ordered Mg0.5Cd0.5F2 in P4/mmm was studied in PBE, where its electron effective mass equals 0.45 electron masses.
Within r2SCAN, neutral interstitial H in NbO (niobium monoxide) in Pm-3m (24 atoms per supercell) is found to have a density of states within about 0.4 eV of the Fermi level of 0.338 states/eV per atom.